[r²SCAN+rVV10] AsO2 (P2_1/m): first-neighbor distance r(As–O) = 1.66 Å
[r²SCAN+rVV10] Cs2PdI2Cl2 (Pmm2): first-neighbor distance r(Pd–Cl) = 2.37 Å, first-neighbor distance r(Pd–I) = 2.60 Å, first-neighbor distance r(Cs–Cl) = 3.47 Å
[r²SCAN+U] Ba2CuTi2F14 (C2/c): first-neighbor distance r(Ti–F) = 1.81 Å, first-neighbor distance r(Cu–F) = 1.83 Å, first-neighbor distance r(Ba–F) = 2.60 Å
[r2SCAN] Ni12InSb3 (P4/mmm): first-neighbor distance r(Ni–Sb) = 2.56 Å, smallest nickel–nickel separation d_min = 2.58 Å, first-neighbor distance r(Ni–In) = 2.61 Å
[r2SCAN] Pd5Cu6Au (Immm): first-neighbor distance r(Pd–Cu) = 2.57 Å, first-neighbor distance r(Cu–Au) = 2.61 Å
[r2SCAN] WPd2Pt2 (C2/m): smallest palladium–palladium separation d_min = 2.71 Å, first-neighbor distance r(W–Pt) = 2.71 Å
[r2SCAN] Ti6InGa2 (P4_2/mnm): first-neighbor distance r(Ti–Ga) = 2.77 Å, first-neighbor distance r(Ti–In) = 2.88 Å
[r2SCAN] Zr2CoRu (Fm-3m): first-neighbor distance r(Zr–Co) = 2.81 Å, first-neighbor distance r(Zr–Ru) = 2.81 Å